| Crystal | Space group | Theory | Result |
|---|---|---|---|
| Y$_{4}$BS$_{3}$ | Cmmm | r²SCAN+rVV10 | particle elongation (Gibbs–Wulff construction) 1.05; flatness of the equilibrium crystal habit 1.008; Wulff area ratio A$_{hkl}$/A$_{total}$ for the dominant form 66 %; mean specific surface energy of the Wulff polyhedron 1.01 J m-2; nanoparticle formation energy (size 5 nm) -1.721 eV per atom; sphericity Ψ of the equilibrium particle shape 0.81 |
| Fe5Sn7 | I4mm | r²SCAN | particle elongation (Gibbs–Wulff construction) 1; flatness of the equilibrium crystal habit 1.125; Wulff area ratio A$_{hkl}$/A$_{total}$ for the dominant form 47 %; mean specific surface energy of the Wulff polyhedron 0.75 J m-2; nanoparticle formation energy (size 5 nm) 0.272 eV per atom; sphericity Ψ of the equilibrium particle shape 0.95 |
| Pb$_{2}$Sb$_{2}$Te$_{5}$ | P$\bar{3}$m1 | r²SCAN+rVV10 | particle elongation (Gibbs–Wulff construction) 1; flatness of the equilibrium crystal habit 2.3; Wulff area ratio A$_{hkl}$/A$_{total}$ for the dominant form 52 %; mean specific surface energy of the Wulff polyhedron 0.28 J m-2; nanoparticle formation energy (size 5 nm) -0.192 eV per atom; sphericity Ψ of the equilibrium particle shape 0.80 |
| Sn$_{3}$Sc$_{4}$ | I$\bar{4}$3d | r²SCAN+rVV10 | particle elongation (Gibbs–Wulff construction) 1; flatness of the equilibrium crystal habit 1; Wulff area ratio A$_{hkl}$/A$_{total}$ for the dominant form 59 %; mean specific surface energy of the Wulff polyhedron 1.41 J m-2; nanoparticle formation energy (size 5 nm) -0.499 eV per atom; sphericity Ψ of the equilibrium particle shape 0.98 |
| CdBeGe$_{2}$P$_{4}$ | I$\bar{4}$ | r²SCAN+rVV10 | particle elongation (Gibbs–Wulff construction) 1.16; flatness of the equilibrium crystal habit 1; Wulff area ratio A$_{hkl}$/A$_{total}$ for the dominant form 33 %; mean specific surface energy of the Wulff polyhedron 0.99 J m-2; nanoparticle formation energy (size 5 nm) -0.054 eV per atom; sphericity Ψ of the equilibrium particle shape 0.95 |
| ordered HgTe$_{0.5}$Se$_{0.5}$ | R3m | r²SCAN+rVV10 | particle elongation (Gibbs–Wulff construction) 1.09; flatness of the equilibrium crystal habit 1; Wulff area ratio A$_{hkl}$/A$_{total}$ for the dominant form 51 %; mean specific surface energy of the Wulff polyhedron 0.259 J m-2; nanoparticle formation energy (size 5 nm) -0.112 eV per atom; sphericity Ψ of the equilibrium particle shape 0.92 |
| Sn$_{2}$GaSb | I$\bar{4}$2d | r²SCAN+rVV10 | particle elongation (Gibbs–Wulff construction) 1; flatness of the equilibrium crystal habit 1.017; mean specific surface energy of the Wulff polyhedron 0.65 J m-2; nanoparticle formation energy (size 5 nm) 0.145 eV per atom; sphericity Ψ of the equilibrium particle shape 0.94 |
| Ga4Al2O9 | P-3c1 | r²SCAN+rVV10 | particle elongation (Gibbs–Wulff construction) 1; flatness of the equilibrium crystal habit 1.26; mean specific surface energy of the Wulff polyhedron 1.84 J m-2; nanoparticle formation energy (size 5 nm) -2.408 eV per atom; sphericity Ψ of the equilibrium particle shape 0.939 |
| AuAgPd$_{2}$ | R3m | r²SCAN | particle elongation (Gibbs–Wulff construction) 1; flatness of the equilibrium crystal habit 1.2; Wulff area ratio A$_{hkl}$/A$_{total}$ for the dominant form 44 %; mean specific surface energy of the Wulff polyhedron 1.195 J m-2; nanoparticle formation energy (size 5 nm) 0.109 eV per atom; sphericity Ψ of the equilibrium particle shape 0.91 |
| Ag2BeSiTe4 | I-4 | r²SCAN+rVV10 | particle elongation (Gibbs–Wulff construction) 1.08; flatness of the equilibrium crystal habit 1; Wulff area ratio A$_{hkl}$/A$_{total}$ for the dominant form 56 %; mean specific surface energy of the Wulff polyhedron 0.48 J m-2; nanoparticle formation energy (size 5 nm) -0.069 eV per atom; sphericity Ψ of the equilibrium particle shape 0.93 |
| Ir$_{19}$La$_{5}$P$_{12}$ | P$\bar{6}$2m | r²SCAN | particle elongation (Gibbs–Wulff construction) 1; flatness of the equilibrium crystal habit 1.134; Wulff area ratio A$_{hkl}$/A$_{total}$ for the dominant form 48 %; mean specific surface energy of the Wulff polyhedron 1.24 J m-2; nanoparticle formation energy (size 5 nm) -0.695 eV per atom; sphericity Ψ of the equilibrium particle shape 0.95 |
| PdAg$_{2}$F$_{5}$ | C2/c | r²SCAN | particle elongation (Gibbs–Wulff construction) 1.105; flatness of the equilibrium crystal habit 1.12; Wulff area ratio A$_{hkl}$/A$_{total}$ for the dominant form 48 %; mean specific surface energy of the Wulff polyhedron 0.33 J m-2; nanoparticle formation energy (size 5 nm) -1.332 eV per atom |